DFT results

At the rev-vdW-DF2 level, In_BV_N centre in freestanding single-layer hexagonal BN (remark: depends on the cell's size; not checked against measurements) shows a formation energy when neutral (from solid In, α-B and N2 gas) of 9.42 eV. According to DFT-HSE06, a vacancy of Se in free-standing monolayer PdSe2 (pentagonal) (remark: a hybrid suits the metal reservoir poorly; not checked against measurements) has a neutral-state formation energy with the Se chemical potential set to elemental solid Se of 2.33 eV, an energy of formation when neutral, selenium-rich environment of 2.33 eV and an energy of formation when neutral, palladium-rich environment of 1.67 eV. According to DFT-HSE06, a freestanding 2H-phase MoS2 monolayer with one Mo atom replaced by Nb under 2% in-plane biaxial compression (remark: not checked against measurements) has a ΔH_f of the neutral defect from bcc Nb and bcc Mo of -0.09 eV. At the DFT-HSE06 level, a vacancy of W in free-standing monolayer 2H-WS2 (remark: depends on the cell's size; not checked against measurements) shows a formation energy of the neutral defect relative to bulk bcc W of 7.45 eV, an energy of formation when neutral, tungsten-rich environment of 7.45 eV and an energy of formation when neutral, sulfur-rich environment of 4.71 eV. At the r2SCAN+rVV10 level, free-standing 2H-MoSe2 monolayer containing Nb_Mo beside V_Se (remark: not checked against measurements) shows a formation energy when neutral (from bcc Nb, bcc Mo and solid Se) of 2.25 eV. At the r2SCAN+rVV10 level, In-site Cu in free-standing InSe single layer (remark: a lower bound, as the guest's own compounds aren't counted; not checked against measurements) shows an energy of formation when neutral, indium-rich, taking copper from its fcc crystal of 1.89 eV and an energy of formation when neutral, selenium-rich, taking copper from its fcc crystal of 0.69 eV. At the DFT-HSE06 level, Te-site Cl in free-standing GaTe single layer (remark: a lower bound, as the guest's own compounds aren't counted; not checked against measurements) shows an E_form of the neutral defect, Ga-rich, Cl reference: Cl2 gas of -0.39 eV and an E_form of the neutral defect, Te-rich, Cl reference: Cl2 gas of 0.54 eV. At the rev-vdW-DF2 level, selenium substituting for sulfur in a free-standing 2H Janus WSSe single layer (remark: not checked against measurements) shows a formation enthalpy of the neutral defect relative to solid Se and α-S of 0.44 eV. According to DFT-HSE06, an adatom of Na on free-standing monolayer 1T-SnS2 (remark: depends on the cell's size; not checked against measurements) has a formation energy of the neutral defect relative to bulk bcc Na of -1.06 eV. At the DFT-HSE06 level, Nb_Se in free-standing monolayer 2H-WSe2 (remark: not checked against measurements) shows a formation energy when neutral (from bcc Nb and solid Se) of 4.21 eV. According to rev-vdW-DF2, O2 on Se's site in free-standing monolayer 1T-PtSe2 (remark: depends on the cell's size; not checked against measurements) has an E_form (neutral, O2(g) and Se(s) reservoirs) of -0.57 eV. According to rev-vdW-DF2, Os_Mo in free-standing monolayer 2H-MoTe2 (remark: a lower bound, as the guest's own compounds aren't counted; not checked against measurements) has a Mo-rich formation energy for charge state q = 0, with osmium supplied from its hcp metal of 1.87 eV and a Te-rich formation energy for charge state q = 0, with osmium supplied from its hcp metal of 1.34 eV.